First-principles data

HfZrTa2O8 in No. 6, neutral Ta-site vacancy (site 1 of 2), relative to the pure elements, supercell of 24 atoms
functional: SevenNet-0 (machine-learned potential)
ΔEf: 2.1 eV

C15 CaAl2 in No. 227, neutral Al on the Ca site, supercell size: 24 atoms, chemical potential limit: Al-rich
functional: rSCAN
remark: doubtful: it includes the strain energy of another functional's geometry
ΔEf: 0.8 eV

HfTe2 in No. 164, neutral Hf-site vacancy, supercell size: 27 atoms, chemical potential limit: Hf-rich
functional: GGA-PBE
remark: doubtful: it includes the strain energy of another functional's geometry
ΔEf: 4.1 eV

HfTa2Nb3N6 in No. 6, neutral Nb on the Ta site (site 2 of 2), relative to the pure elements, supercell of 24 atoms
functional: GGA-PBEsol
ΔEf: -0.2 eV

Ge3Si5 in No. 38, neutral Cu at an interstitial site, +1% biaxial strain in the (100) plane (cubic {110}), 32-atom supercell, Ge-rich conditions
functional: GGA-PBEsol
ΔEf: 1.3 eV

gray Se, neutral Li at an interstitial site, +3% biaxial (0001) strain, 27-atom supercell, elemental reference states
functional: rev-vdW-DF2
remark: doubtful
ΔEf: -0.8 eV

WMoS2Se2 in P-6m2, neutral O interstitial, 24-atom cell, from the pure elements
functional: SCAN
remark: doubtful: it includes the strain energy of another functional's geometry
ΔEf: 0.9 eV

Ni, neutral interstitial Ni, relative to the pure elements, supercell of 27 atoms
functional: SevenNet-0 (machine-learned potential)
ΔEf: 4.7 eV

ZrTiSi4 in No. 22, neutral C at an interstitial site, relative to the pure elements, supercell of 36 atoms
functional: GGA-PBE
ΔEf: 1.7 eV

WMoS4 in No. 187, neutral Mo on the S site (next to 3 Mo), relative to the pure elements, supercell of 24 atoms
functional: r²SCAN
remark: doubtful: it includes the strain energy of another functional's geometry
ΔEf: 5.0 eV

Mg5Zn3O8 in No. 2, neutral O-site vacancy (site 3 of 4), relative to the pure elements, supercell of 32 atoms
functional: GGA-PBE
ΔEf: 4.7 eV

InAlNSb in No. 160, neutral interstitial Al, relative to the pure elements, supercell of 28 atoms
functional: GGA-PBE
ΔEf: 0.1 eV

WCrS2Se2 in No. 156, neutral Cr on the W site, relative to the pure elements, supercell of 24 atoms
functional: r²SCAN+rVV10
remark: doubtful: it includes the strain energy of another functional's geometry
ΔEf: 0.7 eV

ScTaC2 in No. 166, neutral B at an interstitial site, relative to the pure elements, supercell of 28 atoms
functional: SevenNet-l3i5 (machine-learned potential)
ΔEf: 1.7 eV

HfPt2Se6 in P-3m1, neutral O interstitial, 36-atom cell, from the pure elements
functional: GGA-PBE
remark: doubtful: it includes the strain energy of another functional's geometry
ΔEf: -0.9 eV

Zn4GeSiO8 in No. 82, neutral O-site vacancy (next to 1 Si), relative to the pure elements, supercell of 28 atoms
functional: LAK
remark: doubtful: it includes the strain energy of another functional's geometry
ΔEf: 5.4 eV

Zr4CN3 in No. 221, neutral N-site vacancy, relative to the pure elements, supercell of 32 atoms
functional: SevenNet-l3i5 (machine-learned potential)
ΔEf: 3.2 eV

In5Ga2AlSb8 in No. 38, neutral In on the Sb site (next to 2 Ga and 2 In), relative to the pure elements, supercell of 32 atoms
functional: MACE-MPA-0+D3(BJ) (machine-learned potential)
ΔEf: 0.9 eV

SiO2 in No. 198, neutral O-site vacancy (site 1 of 2), supercell size: 24 atoms, chemical potential limit: Si-rich
functional: r²SCAN
ΔEf: 1.1 eV

CaMgHf2P4 in No. 123, neutral Ca-site vacancy, relative to the pure elements, supercell of 32 atoms
functional: SevenNet-0 (machine-learned potential)
ΔEf: 3.0 eV

CdCu3O4 in No. 156, neutral Cu-site vacancy (site 3 of 3), relative to the pure elements, supercell of 32 atoms
functional: PBE+D3(BJ)
remark: doubtful: it includes the strain energy of another functional's geometry
ΔEf: 1.8 eV

γ-CuI in No. 216, neutral I-site vacancy, supercell size: 32 atoms, chemical potential limit: I-rich
functional: PET-OMat-S+D3(BJ) (machine-learned potential)
ΔEf: 3.0 eV

LiInO2 in No. 129, neutral In-site vacancy, (001) biaxial strain ε = +1.5% (indexed on the ordered crystal's axes), 32 atoms per cell, elemental reference states
functional: PBE+D3(BJ)
ΔEf: 7.0 eV

PdGa5 in No. 140, neutral Pd on the Ga site (9-fold site), supercell size: 48 atoms, chemical potential limit: Ga-rich
functional: DFT-LDA
remark: doubtful: it includes the strain energy of another functional's geometry
ΔEf: 1.0 eV

NaAlGe in No. 129, neutral Ge on the Al site, relative to the pure elements, supercell of 24 atoms
functional: GGA-PBEsol
remark: doubtful: it includes the strain energy of another functional's geometry
ΔEf: 0.5 eV

TaMo2Cu2Al6 in No. 8, neutral Ta on the Mo site (next to 8 Al, 3 Cu and 1 Mo), relative to the pure elements, supercell of 33 atoms
functional: GGA-PBE
ΔEf: 0.1 eV

Mg3CTe in No. 221, neutral Te-site vacancy, relative to the pure elements, supercell of 40 atoms
functional: PW91
remark: doubtful: it includes the strain energy of another functional's geometry
ΔEf: 3.2 eV

B2 TiOs in No. 221, neutral Ti-site vacancy, supercell size: 32 atoms, chemical potential limit: Os-rich
functional: TPSS
remark: doubtful: it includes the strain energy of another functional's geometry
ΔEf: 3.6 eV

LiAlH4 in No. 35, neutral Al-site vacancy, +0.75% biaxial (110) strain, 48-atom supercell, elemental reference states
functional: vdW-DF
remark: doubtful: it includes the strain energy of another functional's geometry
ΔEf: 7.7 eV

Ni4SiGe3 in No. 6, neutral Ni-site vacancy (site 4 of 4), relative to the pure elements, supercell of 32 atoms
functional: GGA-PBE
remark: doubtful: it includes the strain energy of another functional's geometry
ΔEf: 1.0 eV

InGaN2 in No. 156, neutral interstitial Ga, relative to the pure elements, supercell of 36 atoms
functional: PET-OMat-S (machine-learned potential)
ΔEf: 5.0 eV

2H-CuAlO2, neutral Al on the Cu site, relative to the pure elements, supercell of 32 atoms
functional: AM05
remark: doubtful: it includes the strain energy of another functional's geometry
ΔEf: -0.5 eV